Simulation summary

Sc2Se2Te in R3m, sheet, 3 layers
functional: rev-vdW-DF2
computed smallest valence-to-conduction band gap at the same k-point: 0.808 eV

Ta3B2 in P4/mbm, neutral B vacancy, 30-atom cell, B-rich
functional: LDA
remark: doubtful: it includes the strain energy of another functional's geometry
defect formation enthalpy ΔH_f: 3.5 eV

GaCoNa2O4 in C2/m, monoclinic, (010) surface, 5.9 Å thick film
functional: r²SCAN+rVV10
electron affinity χ: 3.3 eV

PbSn4Se5 in I4/mmm, (100) surface, 4.2 Å film
functional: HSE03
electron affinity χ: 3.4 eV

hcp iridium in P6_3/mmc, hexagonal, (11-20) surface, 8.3 Å thick film
functional: LDA
density of electronic states g(E) within roughly 0.2 eV on either side of the Fermi level: 1.218 states/eV per atom

lutetium niobate in P2_1, monoclinic
functional: MACE-MPA-0 (machine-learned potential)
enthalpy of formation: -3.2 eV/atom

HfSSe in P3m1
functional: PBE+D3(BJ)
computed smallest valence-to-conduction band gap at the same k-point: 1.571 eV

ZnMgGeO4 in C2/m, monoclinic
functional: PBE
bulk modulus B: 112 GPa

Sn4Cu8Ag3Au in Cm, monoclinic, neutral antisite Au on the Ag sublattice (Au_Ag) (next to 2 Ag, 1 Au, 5 Cu and 4 Sn), 32-atom cell, chemical potentials of the pure elements
functional: PET-OMAD-S (machine-learned potential)
defect formation enthalpy ΔH_f: -0.2 eV

AlGaInAs3 in P3m1, trigonal, (11-20) surface, 8.2 Å thick film
functional: LAK
remark: doubtful: it includes the strain energy of another functional's geometry
specific surface energy: 0.6 J/m²

PbSnBa4O8 in Cmmm, orthorhombic
functional: r2SCAN
theoretical density: 6.949 g/cm^3
average nearest-neighbor distance: 2.238 angstrom
lattice parameter along the a axis: 6.009 angstrom
cell parameter along the b axis: 13.28 angstrom
cell length c: 6.008 angstrom
average distance between Pb and its 6 nearest neighbours: 2.169 angstrom

SnZrSe4 in P2/m, monoclinic
functional: LDA
density of electronic states g(E) within roughly 0.2 eV on either side of the Fermi level: 0.251 states/eV per atom

tetrataenite (FeNi), (110) surface, 7.0 Å thick film
functional: PBEsol
average nearest-neighbor distance: 2.431 angstrom
extent of the slab's atomic coordinates along the surface normal: 5.204 angstrom
minimum interatomic distance: 2.424 angstrom

HgSe, (110) film, about 9 Å thick, with S for the outermost Se
functional: r2SCAN
computed smallest valence-to-conduction band gap at the same k-point: 0.811 eV

potassium sulfide in Fm-3m, cubic, (111) surface, 12.7 Å thick film
functional: PBEsol
electron affinity χ: 1.1 eV

BiSbS3 in C2/m, monoclinic, 2D slab, 1 layer thick
functional: PET-OMat-S+D3(BJ) (machine-learned potential)
cleavage energy E_cl: 0.3 J/m²

Nb2TaC3 in Immm, orthorhombic
functional: vdW-DF-cx
density of electronic states g(E) within roughly 0.2 eV on either side of the Fermi level: 0.340 states/eV per atom

InSc4N5 in I4/mmm, tetragonal, (110) surface, 9.0 Å thick film
functional: PBEsol
average nearest-neighbor distance: 2.188 angstrom
extent of the slab's atomic coordinates along the surface normal: 6.943 angstrom
minimum interatomic distance: 2.155 angstrom

SrTiO3 in R3m, V substituting for Ti, 14.3% V
functional: PBEsol
highest spin magnetic moment among all atomic sites: 0.520 μB

Ti4Pb2CaBaO12 in Amm2, orthorhombic
functional: PBE
average distance between Ca and its 8 nearest neighbours: 2.532 angstrom

3C-SiC in F-43m, (110) surface, 15.4 Å film, hydrogen-capped
functional: PBEsol
surface energy referenced to the bulk and molecular H2: -0.042 J/m²

H4MgCdO4 in C2/m, sheet, 1 layer
functional: r²SCAN+D4
ionization energy: 4.4 eV

CoNi2PdSi8 in Pmm2
functional: r2SCAN
enthalpy of formation: -0.3 eV/atom

SnSi4C3Ge2 in P3m1, trigonal, Ga at the Si position (Ga_Si) (site 4 of 4), with 8.33% gallium
functional: PBE
density of electronic states g(E) within roughly 0.4 eV on either side of the Fermi level: 0.096 states/eV per atom